Task: estimate the r²SCAN+rVV10 with HSE06 band edges result for the P4₂/mnm ZnF₂(110)/F4̄3m SiC(110) heterojunction.
Answer: hole barrier from ZnF₂ into SiC -4.28 eV and electron barrier from SiC into ZnF₂ -0.347 eV

Q: What does r²SCAN+rVV10 with HSE06 band edges give for the R3m InSe(0001)/P4₂/nmc ZrO₂(101) heterojunction?
A: The hole barrier from InSe into ZrO₂ is 2.53 eV and the electron barrier from ZrO₂ into InSe is -2.04 eV.

Task: estimate the r²SCAN+rVV10 with HSE06 band edges result for the P3̄1m SrSb₂O₆(112̄0)/P4₂/mnm MgF₂(101) heterojunction.
Answer: hole barrier from SrSb₂O₆ into MgF₂ 1.04 eV and electron barrier from MgF₂ into SrSb₂O₆ -3.74 eV

Task: estimate the r²SCAN+rVV10 with HSE06 band edges result for I-4 Cu2ZnGeTe4(100) on P63/mmc MgMoN2(10-12).
Answer: hole barrier from Cu₂ZnGeTe₄ into MgMoN₂ -0.238 eV and electron barrier from MgMoN₂ into Cu₂ZnGeTe₄ -1.13 eV

Q: What does r²SCAN+rVV10 with HSE06 band edges give for Pnma BiCuS2(001) on Pnma Sn2S3(001)?
A: The hole barrier from BiCuS₂ into Sn₂S₃ is -0.0641 eV and the electron barrier from Sn₂S₃ into BiCuS₂ is -0.0862 eV.

Task: estimate the r²SCAN+rVV10 with HSE06 band edges result for F-43m LiZnP(110) on Fm-3m ThO2(110), fit 2.
Answer: hole barrier from LiZnP into ThO₂ 3.27 eV and electron barrier from ThO₂ into LiZnP -0.908 eV

Q: What does r²SCAN+rVV10 with HSE06 band edges give for the P2₁2₁2₁ BeO₂H₂(001)/Fm3̄m PbTe(110) heterojunction, fit 3?
A: The hole barrier from BeO₂H₂ into PbTe is -4.22 eV and the electron barrier from PbTe into BeO₂H₂ is 2.99 eV.

Task: estimate the r²SCAN+rVV10 with HSE06 band edges result for the Pca2₁ HfO₂(210)/Pmc2₁ AlGaN₂(100) [wurtzite (11-20)] heterojunction.
Answer: hole barrier from HfO₂ into AlGaN₂ -1.32 eV and electron barrier from AlGaN₂ into HfO₂ 0.330 eV

Q: What does r²SCAN+rVV10 with HSE06 band edges give for the I4/mmm Ba₄As₂O(001)/Fd3̄m Si(100) heterojunction?
A: The hole barrier from Ba₄As₂O into Si is -0.345 eV and the electron barrier from Si into Ba₄As₂O is -0.328 eV.

Task: estimate the r²SCAN+rVV10 with HSE06 band edges result for the Fm3̄m PbSe(110)/F4̄3m DyNiSb(110) heterojunction (remark: 4f levels left out).
Answer: hole barrier from PbSe into DyNiSb -0.686 eV and electron barrier from DyNiSb into PbSe -0.808 eV

Q: What does r²SCAN+rVV10 with HSE06 band edges give for the Ibam Ba₂ZnSb₂(110)/P4/mmm Ca₃BN₃(100) heterojunction?
A: The hole barrier from Ba₂ZnSb₂ into Ca₃BN₃ is 0.247 eV and the electron barrier from Ca₃BN₃ into Ba₂ZnSb₂ is -0.429 eV.

Task: estimate the r²SCAN+rVV10 with HSE06 band edges result for the Pnma Sn₂S₃(001)/P6₃/m Si₃N₄(101̄0) heterojunction.
Answer: hole barrier from Sn₂S₃ into Si₃N₄ 1.55 eV and electron barrier from Si₃N₄ into Sn₂S₃ -3.02 eV